First-principles data

LAK on r²SCAN geometries gives a Zn atom (bonded to 3 O and 1 H; to 4 O without the defect; 2.12 Å from the defect) at an O vacancy holding one H (charge +1; as H on metal; the missing O was bonded to 1 Ga and 3 Zn; nearest metals Zn at 1.5 Å, Zn at 2.1 Å, Zn at 2.1 Å, Ga at 2.4 Å and Zn at 3.4 Å) in amorphous Ga-Zn oxide (Ga:Zn = 1:5) (remark: such values missed their lab check; a learned potential made the glass) a nuclear quadrupole coupling constant C_Q of ⁶⁷Zn of 41.9 MHz.
PBEsol on rescaled r²SCAN geometries predicts that moly disilicide (I4/mmm) (remark: not checked against measurements) has a bulk ballistic conductance per unit area along [110] at 300 K of 0.122 ×10¹⁵ S/m².
rev-vdW-DF2 predicts that Sb/1H-TaS2 monolayer with one upper-face S monovacancy (one Sb atom, no substrate) (initial adsorption site, atom arriving from below) has a Bader charge of Sb of 0.64 e, a local magnetic moment on the Sb atom from Hirshfeld partitioning of 0.00 Bohr magnetons, a total magnetization of 0 Bohr magnetons, a shortest antimony–sulfur distance of 2.53 Å and a shortest antimony–tantalum distance of 2.93 Å.
r²SCAN+rVV10 predicts that monoclinic (P21/c) HfO2 with Cr on 6.25% of the cation sites and compensating vacancies on 1.56% of the O sites (stress-free, one quasi-random Hf30Cr2O63 cell) has an average Z*_Born(Cr) of 3.37 e, an average Z*_Born(Hf) of 5.12 e and an average Z*_Born(O) of -2.55 e.
scalar-relativistic r²SCAN gives a pair of neutral Nb and Ag atoms in vacuum (lowest state found, head-on (180° c.m. scattering), c.m. energies) (remark: not checked against measurements) a minimum interatomic separation R_min in a collision at 1000 eV of 0.689 Å and a minimum interatomic separation R_min in a collision at 3000 eV of 0.4877 Å.
HSE06 predicts that Si on C's site next to a vacancy of C in 4H-SiC (P63mc) (4H polytype, charge -1, spin 1/2, on the quasi-cubic site of C and the quasi-cubic site of C, about C1 symmetry, nucleus: Si with 3 C at 1.90 to 1.96 Å, 2.89 Å from the atom with the most spin) (remark: the isotropic part lacks core polarization) has a ²⁹Si isotropic hf coupling (Axx + Ayy + Azz)/3 of -302 MHz and an axial component b of the ²⁹Si hyperfine tensor (A∥ = a + 2b) of -22.0 MHz.
PBEsol ΔSCF on r²SCAN+rVV10 geometries gives a surface O atom (bonded to 3 Ti; accepting an H bond from N; 0.1 Å below the adsorbate-free surface's top heavy atom; one of 3 alike) beside reacted Mo(NMe2)4 (turned into C8H27MoN4 (with H3 from the slab, on O)) on (111) face of TiN with a full O adlayer, one-third H-capped, occupying the positions of the missing next N layer (surface concentration Γ = 1.08 nm⁻²) (remark: its lab check passed, but had no case like this; an idealized termination; other products may be lower) an O 1s binding energy (referenced to the Fermi level, calibrated to one measured line) of 530.29 eV.
r²SCAN+rVV10 with HSE06 band edges gives W-site Cu (CuW) in 2H-tungsten(IV) selenide (remark: this method missed its lab check on levels) an E_ZPL (electron capture, initial charge 0) of 0.88 eV, a relaxation energy for electron capture in charge state 0 of 0.07 eV and an emission bandwidth at 300 K for electron capture by a center of charge 0 of 0.14 eV.
HSE06 on r²SCAN geometries predicts that an O atom (bonded to 2 In and 2 Zn; 3.61 Å from the defect) at an O vacancy (charge +2; the missing O was bonded to 2 In and 2 Zn; nearest metals Zn at 1.9 Å, In at 2.2 Å, In at 2.3 Å, Zn at 2.5 Å and In at 3.6 Å) in amorphous InGaZnO_x (In/Ga/Zn molar ratio 3/1/2) (remark: such values missed their lab check; a learned potential made the glass) has a ¹⁷O quadrupole coupling C_Q (eQV_zz/h) of -3.01 MHz.
RPBE + Boltzmann transport with electron-phonon scattering gives 1T-rhodium ditelluride (remark: the same calculation in r2SCAN missed its lab check on Hall coefficients for a constant mean free path; without dispersion, so weakly bound layers or chains may lie too far apart) a 295 K ordinary Hall coeff. (low field, B along a, − for electrons, + for holes) of 0.580 ×10⁻¹⁰ m³/C, a low-field ordinary RH (295 K, H ∥ c) of 0.892 ×10⁻¹⁰ m³/C, a 295 K ordinary Hall coeff. (low field, avg. over directions, − for electrons, + for holes) of 0.684 ×10⁻¹⁰ m³/C and a 295 K Hall mobility calculated from directional means (phonon scattering only) of 1.5 cm2/V·s.
r²SCAN+rVV10 gives methoxo(methyl)bis(methylcyclopentadienyl)hafnium adsorbed on a full inhibitor layer of butanethiol (bound by BuSH + OH* → C4H9S* + H2O; 3.3 per nm²), less one molecule per cell, on OH-terminated amorphous HfO2 (6.7 OH nm⁻²) (in-plane cell area 1.19 nm²) (remark: one patch of a glass that a learned potential made) a shortest distance from the molecule's C to an inhibitor's H of 2.54 Å, a z-position of the precursor Hf relative to the top heavy atom of the undisturbed layer of 1.7 Å and a Bader net charge of the adsorbate of 0.01 e.
ωB97X-D3(BJ) gives gaseous TiF(OH)2⁺ (singlet, cation of: fluorodihydroxotitanium) a zero-point vibrational energy of 0.764 eV, a lowest harmonic vibrational frequency of 78 cm-1 and a maximum harmonic vibrational wavenumber of 3844 cm-1.
HSE06-D3(BJ)//r²SCAN+rVV10 with a CCSD(T) cluster correction predicts that the reaction GeH4(g) → GeH3* + H* (dissociative adsorption) at two bonded surface atoms (bare Si and bare Si) on otherwise H-passivated Si(110) surface (in-plane supercell area 1.25 nm²) (remark: r2SCAN+rVV10 missed its lab check on barriers) has an Ea from the adsorbed state of 0.55 eV, a ΔETS with reactants at infinite separation as reference of 0.21 eV, a reverse barrier height Eb,rev of 2.74 eV and an overall activation energy, largest rise from any state to a later one of 0.55 eV.
DD-PBE0 on HSE06 geometries predicts that P on Al's site in alpha-Al2O3 (R-3c) (charge -1, spin 1/2, about C3 symmetry, nucleus: O with 3 Al at 1.78 to 1.88 Å, 2.62 Å from the atom with the most spin, mean of 3 alike) has a ¹⁷O A_iso of -18.6 MHz, an electron–nuclear dipolar coupling constant T for ¹⁷O (A∥ = A_iso + 2T) of -4.23 MHz, a ¹⁷O CQ of 3.10 MHz and a Voronoi spin population of the atom of 0.029 electrons.
r²SCAN with HSE06 band edges predicts that a Zn interstitial (Zn_i) in cubic scandium sesquioxide (remark: a lower state may be missing; a further charge may be stable) has a most positive stable charge of 2 e and a lowest thermodynamically stable charge state of -2 e.
r²SCAN+rVV10 predicts that the reaction O-AlCl2* + H2O → O-AlCl(OH)* + HCl (co-reactant's ligand exchange; following O-H* + AlCl3 → O-AlCl2* + HCl; the grafted Al is bonded to one O and one OH of the surface) on hydroxylated α-cristobalite SiO2(101) with 4.9 single silanols per nm² (in-plane supercell area 1.63 nm²) has a Bader charge on the reacting Al atom in the transition state of 2.57 e, a Bader charge on the reacting Cl atom in the transition state of -0.74 e, a Bader charge on the reacting O atom in the transition state of -1.35 e and a Bader charge on the reacting H atom in the transition state of 0.64 e.